{"compound": "Pt4Ag", "space_group": "C2/m", "method": "hybrid DFT (HSE06)", "volume [Å³ per atom]": 15.5}
{"compound": "Sr₂HfSe₄", "space_group": "Pbam", "method": "MGGAC", "effective mass of electrons [m_0]": 0.62}
{"compound": "SrMgSn₃", "space_group": "I-4m2", "method": "DFT (PBEsol)", "bulk modulus K [GPa]": 40}
{"compound": "Nb2Ru", "space_group": "I4/mmm", "method": "BEEF-vdW", "bulk resistivity × MFP, basal plane [10⁻¹⁶ Ω m²]": 8.268}
{"compound": "ordered In₀.₂₅Al₀.₇₅P", "space_group": "P-4m2", "method": "WC", "volume [Å³ per atom]": 21.6}
{"compound": "half-Heusler LiZnN", "method": "PET-OMat-S+D3(BJ) (machine-learned potential)", "VRH shear modulus G [GPa]": 91.39, "Hill-averaged Young's modulus [GPa]": 220.6, "elastic stiffness c11 [GPa]": 286.1, "elastic stiffness c12 [GPa]": 45.26, "elastic stiffness c44 [GPa]": 75.91, "Poisson's ratio νH in the Hill approximation": 0.207}
{"compound": "Ta₂W₂Ru", "space_group": "Fmmm", "method": "hybrid DFT (HSE06)", "calculated energy band gap [eV]": 0.00}
{"compound": "TiTaRe₂", "space_group": "Pmmm", "method": "r2SCAN+SOC", "calculated energy band gap [eV]": 0.00}
{"compound": "PdNi₂InSb", "space_group": "P3m1", "system": "at 7.5 GPa", "method": "mBEEF", "volume [Å³ per atom]": 15.3}
{"compound": "Pb3GeSSe3", "space_group": "Cm", "system": "on the lattice of Pb3SnSSe3", "method": "DFT (PBEsol)", "frequency of the lowest Γ-point optical mode (negative values denote imaginary frequencies) [cm⁻¹]": -42.13}
{"compound": "RbLi₂Bi", "space_group": "R-3m", "method": "WC", "bulk modulus K [GPa]": 15}
{"compound": "Mo₂CoB₂", "space_group": "Immm", "method": "DFT (LDA)", "electronic density of states near the Fermi level (within about 0.2 eV) [states/eV per atom]": 0.535}
{"compound": "ordered Mg₀.₆Zn₀.₄Se", "space_group": "I-4m2", "method": "hybrid DFT (HSE06)", "calculated energy band gap [eV]": 3.00}
{"compound": "V₄N₃", "space_group": "I4/mmm", "method": "r2SCAN+SOC", "volume [Å³ per atom]": 9.4}
{"compound": "TiNb2Al2", "space_group": "P4/mbm", "system": "on the lattice of TiMo2Al2", "method": "hybrid DFT (HSE06)", "electronic density of states near the Fermi level (within about 0.2 eV) [states/eV per atom]": 0.522}
{"compound": "KTlCu₄Nb₂S₈", "space_group": "Pm", "method": "TM", "calculated energy band gap [eV]": 1.60}
{"compound": "Ti₃Ge", "space_group": "Pm-3n", "method": "hybrid DFT (HSE06)", "calculated energy band gap [eV]": 0.00}
{"compound": "ordered TiPtGe₀.₅Si₀.₅", "space_group": "R3m", "method": "DSH+SOC", "calculated energy band gap [eV]": 1.39}
{"compound": "Cs2Cd2SPo2", "space_group": "C2/m", "system": "+3% uniaxial strain along [001]", "method": "hybrid DFT (HSE06)", "calculated energy band gap [eV]": 1.71}
{"compound": "Ca2Cu2AsSb", "space_group": "P-6m2", "method": "DFT (r2SCAN)", "calculated energy band gap [eV]": 0.00}
{"compound": "Mg₃Sc₂O₆", "space_group": "R3m", "method": "GAM", "effective mass of electrons [m_0]": 0.82}
{"compound": "PdPtAs₄", "space_group": "P2₁/c", "method": "DFT (PBEsol)", "mass per unit volume [g/cm^3]": 9.315, "average nearest-neighbor distance [Å]": 2.453, "unit-cell parameter a [Å]": 5.985, "unit-cell edge length b [Å]": 5.985, "c-axis length [Å]": 5.984, "lattice angle β of the conventional cell [deg]": 90.12}
{"compound": "Ta₂V₃Mo", "space_group": "R-3m", "method": "SevenNet-0 (machine-learned potential)", "frequency of the lowest Γ-point optical mode (negative values denote imaginary frequencies) [cm⁻¹]": 70.83}
{"compound": "ordered Al₀.₄Ga₀.₆N", "space_group": "Imm2", "method": "PET-OMAD-S (machine-learned potential)", "E_f [eV atom⁻¹]": -0.95}